First-principles data

the reaction Ru(dmbd)(CO)3* → Ru(CH3C(CH2)C(CH2)CH2)(CO)3* + H* on Al-terminated RuAl(100) precovered with 1.9 CH3CH(CH2)CH3 per nm², 1.61 nm² cell, dmbd: 2,3-dimethylbutadiene by harmonic transition-state theory on RPBE//rev-vdW-DF2 (remark: any barrier to entering the layer is left out; DFT didn't follow the whole path; may be too fast, as any rise to the separated fragments isn't counted) → log10(s<sub>r</sub>) at 300 °C, with s<sub>r</sub> the reactive sticking coefficient without blocking by the layer -27.3
hafnium carbide HfC (Fm-3m), Au diffusing by the vacancy mechanism, substitutional on the Hf site, paired with V_Hf by PBEsol on r²SCAN geometries (remark: the same calculation in r2SCAN missed its lab check; an upper bound; a lower path may be missing) → diffusion activation energy at constant vacancy concentration 1.61 eV
a-In-Ga-O (cation ratio In:Ga = 1:2), Ga atom (bonded to 4 O; 3.09 Å from the defect) at interstitial H (charge +1; as a hydroxyl; nearest metals Ga at 2.4 Å, In at 2.6 Å, Ga at 3.1 Å, Ga at 3.2 Å and In at 3.2 Å) by r²SCAN (remark: such values missed their lab check; a learned potential made the glass; includes a lasting rearrangement of the glass) → ⁷¹Ga NMR quadrupolar coupling parameter C_Q -24.6 MHz, EFG asymmetry parameter η 0.80
Si2N2O, recoiling O atom, sinoite structure, axes c < b < a, bonded to 2 Si, 200-atom cell at 0 K, kicked about 3° off [100], 18° from pointing at a bonded neighbour, on a line that passes 0.5 Å from the Si atom 1.6 Å ahead by r²SCAN molecular dynamics → peak kinetic energy of any non-PKA atom (11.9 eV recoil) 5.9 eV, peak kinetic energy of any non-PKA atom (14.3 eV recoil) 7.1 eV, peak kinetic energy of any non-PKA atom (17.2 eV recoil) 8.9 eV, peak kinetic energy of any non-PKA atom (20.6 eV recoil) 10.7 eV, peak kinetic energy of any non-PKA atom (24.8 eV recoil) 13.1 eV, peak kinetic energy of any non-PKA atom (29.7 eV recoil) 15.7 eV